Calculated properties

## CoSc3N (space group Pm-3m)
SCAN results
magnetic moment: 0.4 μB/atom

## Co4Zn (space group I4/m), at 4 GPa
r²SCAN results
magnetic moment: 1.4 μB/atom

## HfCrC (space group P3m1)
WC results
magnetic moment: 0.3 μB/atom

## Ni8N (space group Fm-3m)
PBEsol results
magnetic moment: 0.3 μB/atom

## TaMoS3Te (space group P3m1), +1% biaxial strain in the (0001) plane
OFR2 results
magnetic moment: 0.1 μB/atom

## Ru2FePd5 (space group I4/mmm)
HSEsol results
remark: not the ground state
magnetic moment: 1.2 μB/atom

## Gd3GaO (space group P-4m2)
PBEsol results
magnetic moment: 0.0 μB/atom

## TiFeO3 (space group Amm2)
BLYP results
magnetic moment: 0.8 μB/atom